Crystal  Case  Theory  Remark  Result
bare TiN(100) surface  reaction [C4H7O2]* + Mo(CO)6 → [C4H7O2]Mo(CO)5* + CO at a full inhibitor layer of butanoic acid (bound by nPrCOOH → C4H7O2* + ½ H2; 5.6 per nm²), 1.78 nm² cell, gas at 10 Pa  transition-state theory on r2SCAN+rVV10  not checked against measurements; from a constrained structure, not a true saddle; with estimated vibrations  log10 of the rate constant from the adsorbed state in s⁻¹ at 250 °C -46.3
Si(100)-(2×1), with one H on each dimer atom, carrying the product of Mo(PhEt)2 → Mo(PhEt)* + PhEt (with further changes of bonds)  reaction MoH2(PhEt)* + H2 → MoH2(H2)* + PhEt, 1.18 nm² cell  r2SCAN+rVV10  not checked against measurements; a structure isn't fully relaxed; the precursor's own reaction is doubtful  energy of the separated products relative to the separated reactants 2.79 eV